calcium and silicon co-doped zinc blende Al0.75Sc0.25N, 4.17 at.% Ca and 4.17 at.% Si on the cation sublattice, fully relaxed, single Al32Sc12Si2Ca2N48 SQS
functional: r2SCAN+rVV10
mean atomic charge of Al from Bader analysis: 2.48 e
mean atomic charge of Sc from Bader analysis: 1.85 e
mean atomic charge of Ca from Bader analysis: 1.40 e
mean atomic charge of Si from Bader analysis: 3.12 e
mean atomic charge of N from Bader analysis: -2.31 e

zinc blende AlN with Fe on 8.33% of the cation sites, stress-free, one quasi-random Al44Fe4N48 cell
functional: r2SCAN+rVV10
mean atomic charge of Al from Bader analysis: 2.49 e
mean atomic charge of Fe from Bader analysis: 1.50 e
mean atomic charge of N from Bader analysis: -2.41 e

layered hexagonal (held flat) AlN with O on 6.25% of the anion sites and compensating vacancies on 2.08% of the cation sites, clamped to the wurtzite phase's (0001) plane at 0% biaxial strain, Al47N45O3 cell
functional: r2SCAN+rVV10
mean atomic charge of Al from Bader analysis: 2.53 e
mean atomic charge of N from Bader analysis: -2.53 e
mean atomic charge of O from Bader analysis: -1.75 e

layered hexagonal (held flat) Al0.75Sc0.25N with O on 6.25% of anion sites and compensating vacancies on 2.08% of cation sites, -2% biaxial strain relative to the wurtzite phase's (0001) plane, one Al35Sc12N45O3 SQS cell
functional: r2SCAN+rVV10
mean atomic charge of Al from Bader analysis: 2.52 e
mean atomic charge of Sc from Bader analysis: 1.85 e
mean atomic charge of N from Bader analysis: -2.35 e
mean atomic charge of O from Bader analysis: -1.60 e

layered hexagonal phase of AlN containing magnesium at 16.7% and hafnium at 16.7% of the cation sites, constrained to stay flat, -3% biaxial strain relative to the wurtzite phase's (0001) plane, one Al32Mg8Hf8N48 SQS cell
functional: r2SCAN+rVV10
mean atomic charge of Al from Bader analysis: 2.52 e
mean atomic charge of Mg from Bader analysis: 1.69 e
mean atomic charge of Hf from Bader analysis: 2.31 e
mean atomic charge of N from Bader analysis: -2.34 e

zincblende AlN with 2.08% of the cations replaced by Ca and 2.08% of the anions by O, fully relaxed, single Al47CaN47O SQS
functional: r2SCAN+rVV10
mean atomic charge of Al from Bader analysis: 2.49 e
mean atomic charge of Ca from Bader analysis: 1.42 e
mean atomic charge of N from Bader analysis: -2.48 e
mean atomic charge of O from Bader analysis: -1.74 e

layered hexagonal (held flat) AlN with Mg on 25% of the cation sites and Zr on 25% of the cation sites, with the dopants filling whole columns along c, variable-cell relaxation to zero stress, Al24Mg12Zr12N48 supercell
functional: r2SCAN+rVV10
mean atomic charge of Al from Bader analysis: 2.50 e
mean atomic charge of Mg from Bader analysis: 1.71 e
mean atomic charge of Zr from Bader analysis: 2.31 e
mean atomic charge of N from Bader analysis: -2.25 e